Calculated properties

Formula	Space group	Case	Functional	Computed E_g^dir [eV]
rhombohedral Sb2STe2	R3m	+0.5% (0001) biaxial strain	HSE06@PBE	0.599
rhombohedral yttrium scandium gallium nitride (YScGa2N4)	R-3m	-	DFT-PBE	1.071